monoclinic MgPd3Sn [C2/c] was studied in DFT (r2SCAN), where its volume-normalized absorption cross section of a small nanosphere in water (400–700 nm) equals 31 μm²/μm³ and its volume-normalized absorption cross section of a small nanosphere in water (700–1350 nm) equals 4.8 μm²/μm³.
Within DFT (r2SCAN), trigonal AuGe2Pd [P-3m1] is found to have an interband ε_2 at 3 eV of 8.6 and an interband ε_2 at 5 eV of 5.8.